We ran r²SCAN on the (100) Ga₂O₄Sn surface (Ama2) (top layer half a layer of SnO, then O, from the bulk band edges) and found that its ionization energy is 6.79 eV.
We ran r²SCAN on the (112) scheelite-type CaF₄Zn surface (top layer F, then 2 F, from the bulk band edges) and found that its ionization energy is 9.15 eV.
We ran HSE06 on the (0001) surface of Nd3CuSnS7 (P63) (ending in half a plane of S over Cu, from the bulk band edges) (remark: 4f levels left out) and found that its ionization energy is 5.72 eV.
We ran HSE06 on the (010) surface of VO(S2O7)(SO4) (P-1) (ending in O over 4 O, from the bulk band edges) and found that its ionization energy is 9.47 eV.
When the (001) CrNa₂O₄ surface (Cmcm) (top layer half a layer of Na, then O, from the bulk band edges) is calculated with HSE06, the ionization energy is 7.16 eV.
We ran r2SCAN+rVV10 on the (101) chalcopyrite CuGaTe₂ surface (I4̄2d) (top layer Cu, then Te, from the bulk band edges) and found that its ionization energy is 4.74 eV.
We ran r²SCAN on the (01-12) surface of Ti2Ru3As2 (R3m) (ending in Ru over 2 Ti, from the bulk band edges) and found that its ionization energy is 3.94 eV.
We ran HSE06 on the (001) S₃Y₂ surface (Pnma) (top layer Y, then S, from the bulk band edges) and found that its ionization energy is 4.97 eV.